Calculated properties

r2SCAN+rVV10 predicts that a single Pt adatom on Cu(111) (remark: this method missed its lab check on barriers) has an adatom migration barrier for hopping in the most favorable direction of 0.051 eV.

PBEsol predicts that an individual Mo ad-atom on Mo(110) whose topmost layer has one in four atoms replaced by Au (remark: not checked against measurements; the adatom is metastable, as it's lower once it enters or rearranges the surface; the added element's arrangement is assumed) has an adatom migration barrier for hopping in the most favorable direction of 1.419 eV and an adatom–surface atom exchange barrier, Eex of 0.947 eV.

r2SCAN+rVV10 predicts that a single Mo adatom on 1 ML pseudomorphic Pd/W(110) (remark: not checked against measurements; functionals disagree on its spin; the added element's arrangement is assumed) has an adatom migration barrier for hopping in the most favorable direction of 0.250 eV.

PBEsol predicts that a single Co adatom on 1 ML pseudomorphic Pd/Ru(0001) (remark: not checked against measurements; the added element's arrangement is assumed) has an adatom migration barrier for hopping in the most favorable direction of 0.093 eV.

RPBE predicts that a single Ru adatom on the Ta(110) surface whose outermost layer is one-quarter Zn (remark: not checked against measurements; the added element's arrangement is assumed) has an adatom migration barrier for hopping in the most favorable direction of 1.104 eV and an adatom–surface atom exchange barrier, Eex of 0.765 eV.

RPBE predicts that an individual Co ad-atom on Co(0001) whose topmost layer has one in four atoms replaced by Mg (remark: not checked against measurements; the added element's arrangement is assumed) has an adatom migration barrier for hopping in the most favorable direction of 1.048 eV and an adatom–surface atom exchange barrier, Eex of 1.383 eV.

r2SCAN+rVV10 gives a single Mo adatom on two layers of pseudomorphic Rh on Ir(111) (remark: not checked against measurements; the slab's magnetism may be an artefact; the added element's arrangement is assumed) an adatom migration barrier for hopping in the most favorable direction of 0.511 eV.